Simulation summary

| compound | system | method | H − H(P41212) [meV per atom] |
|---|---|---|---|
| high quartz (silica) | 4 GPa | non-SCC DFTB (tight binding) | 22.83 |